Computed values

Crystal & System & Functional & Remark & Result \\
\hline
3-atom Zn nucleus on an Ir(111) substrate & most stable structure located, not reacted with the substrate & DFT-PBEsol & the same calculation in r2SCAN+rVV10 missed its lab check & binding energy per atom against isolated adatoms (positive if bound) 0.11 eV; energy to detach one atom as an isolated adatom 0.31 eV; energy per atom relative to the bulk metal -0.47 eV; binding energy per atom against free atoms (positive if bound) 2.05 eV \\
a 6-atom Co cluster on β-Si3N4(10-10) with 4.5 NH2 and 4.5 NH per nm² & lowest form found, unreacted with the surface & HSE06+D3(BJ)//r2SCAN+rVV10 & the same calculation in r2SCAN+rVV10 missed its lab check; may include a change of the surface itself; an atom lies within the surface & binding energy per atom against isolated adatoms (positive if bound) 0.99 eV \\
cluster of 6 Fe atoms on a WS₂ monolayer & most stable structure located, not reacted with the substrate & r2SCAN+rVV10 & this method missed its lab check & binding energy per atom against isolated adatoms (positive if bound) 1.19 eV; energy to detach one atom as an isolated adatom 2.02 eV; energy per atom relative to the bulk metal 2.05 eV; binding energy per atom against free atoms (positive if bound) 2.83 eV \\
a 2-atom Mg cluster on monolayer MoTe2 & lowest form found, unreacted with the surface & DFT-PBEsol & the same calculation in r2SCAN+rVV10 missed its lab check; a cluster changed between flat and heaped in this method & binding energy per atom against isolated adatoms (positive if bound) 0.19 eV; energy to detach one atom as an isolated adatom 0.38 eV; energy per atom relative to the bulk metal 1.14 eV; binding energy per atom against free atoms (positive if bound) 0.58 eV \\
Mg_4 on a bare (110)-oriented rutile TiO₂ substrate & most stable structure located, not reacted with the substrate & DFT-PBEsol & the same calculation in r2SCAN+rVV10 missed its lab check; depends on the slab's thickness & binding energy per atom against isolated adatoms (positive if bound) -0.20 eV; energy per atom relative to the bulk metal -0.42 eV; binding energy per atom against free atoms (positive if bound) 2.14 eV; energy to split into adsorbed clusters of 2 and 2 atoms -0.85 eV \\
Pd_2 on ML 1T-PtSe₂ & most stable structure located, not reacted with the substrate & rev-vdW-DF2 & the same calculation in r2SCAN+rVV10 missed its lab check; rests on an intact structure that is metastable against reacting with the surface & binding energy per atom against isolated adatoms (positive if bound) 0.09 eV; energy to detach one atom as an isolated adatom 0.18 eV; energy per atom relative to the bulk metal 1.48 eV; binding energy per atom against free atoms (positive if bound) 2.55 eV \\
adsorbed cobalt cluster of 2 atoms on clean distorted cubic TaN(100) & most stable structure located, not reacted with the substrate & DFT-PBEsol & the same calculation in r2SCAN+rVV10 missed its lab check; the intact adatom is only metastable; a soft, vacancy-free slab, unlike the real crystal & binding energy per atom against isolated adatoms (positive if bound) 0.41 eV; energy to detach one atom as an isolated adatom 0.82 eV \\
4-atom Nb nucleus on a Ti(0001) substrate & most stable structure located, not reacted with the substrate & r2SCAN+rVV10 & this method missed its lab check; the slab's magnetism may be an artefact & binding energy per atom against isolated adatoms (positive if bound) 0.69 eV; energy to detach one atom as an isolated adatom 1.01 eV; energy per atom relative to the bulk metal 0.88 eV; binding energy per atom against free atoms (positive if bound) 5.88 eV; energy to split into adsorbed clusters of 2 and 2 atoms 1.38 eV \\
a 3-atom Ru cluster on Ru(0001), with a full layer of H in fcc hollows & lowest form found, including any reaction with the surface & RPBE & the same calculation in r2SCAN+rVV10 missed its lab check; it reacts with the surface, and a lower structure may well be missing & binding energy per atom against isolated adatoms (positive if bound) 1.04 eV \\
a 6-atom Sb cluster on bare MgO(100) & lowest form found, unreacted with the surface & HSE06+D3(BJ)//r2SCAN+rVV10 & the same calculation in r2SCAN+rVV10 missed its lab check & binding energy per atom against isolated adatoms (positive if bound) 1.69 eV; binding energy per atom against free atoms (positive if bound) 2.58 eV; energy to split into adsorbed clusters of 4 and 2 atoms 1.14 eV \\
3-atom tantalum cluster adsorbed on the α-cristobalite SiO₂(101) surface bearing 2.4 trimethylsiloxy and 2.4 OH groups per nm² & most stable structure located, not reacted with the substrate & rev-vdW-DF2 & the same calculation in r2SCAN+rVV10 missed its lab check; an atom lies within the surface; rests on an intact structure that is metastable against reacting with the surface & binding energy per atom against isolated adatoms (positive if bound) 3.41 eV; energy per atom relative to the bulk metal 4.18 eV; binding energy per atom against free atoms (positive if bound) 4.08 eV \\
Pd_6 on clean ZrN(100) & most stable structure located, not reacted with the substrate & r2SCAN+rVV10 & this method missed its lab check & binding energy per atom against isolated adatoms (positive if bound) 0.50 eV; binding energy per atom against free atoms (positive if bound) 3.98 eV; energy to split into adsorbed clusters of 4 and 2 atoms 0.84 eV; energy to split into adsorbed clusters of 3 and 3 atoms 1.20 eV \\